Calculated properties

HSE06 run on CaGeN (space group P4/nmm), +3% uniaxial strain along [001] finished: density of electronic states g(E) within roughly 0.2 eV on either side of the Fermi level = 0.147 states/eV per atom, E(ε) − E(0) = 10.64 meV/atom, uniaxial stress (+ tensile, − compressive) = 6.833 GPa
HSE06 run on Ag1 La1 O1 S1 (space group P4/nmm) finished: calculated direct band gap = 2.355 eV
SCAN+rVV10 run on Al2 Ir3 Mn3 Ta3 Tl1 (space group Imm2), under biaxial strain of -1.5% in the (001) plane finished: calculated direct band gap = 0.732 eV
r²SCAN run on Au1 Ca1 Cu1 Si2 (space group I-4m2), cell parameters taken from CaNiCuSi2 finished: ρ_0λ along c = 11.51 10⁻¹⁶ Ω m²
r²SCAN run on ScRhSi (space group P-62m) finished: density ρ = 6.208 g/cm³, mean nearest-neighbor separation = 2.573 Å, lattice parameter a = 6.578 Å, c-axis lattice parameter = 3.767 Å, avg. NN distance at the Rh site (4 neighbors) = 2.506 Å
HSE12 run on C1 Mo1 (space group Cmcm), pressurized to 12 GPa finished: density of electronic states g(E) within roughly 0.2 eV on either side of the Fermi level = 0.327 states/eV per atom, average Fermi velocity = 8.123 10⁵ m/s
r²SCAN+D3(BJ) run on Cd1 Ga2 O6 Sn1 (space group P-3m1) finished: lowest zone-centre optic mode frequency (negative when imaginary) = 55.15 cm-1
PBEsol run on Cu1 Li1 Pt2 (space group Pmmm) (remark: without LO-TO splitting) finished: ω_max(Γ) = 444 cm-1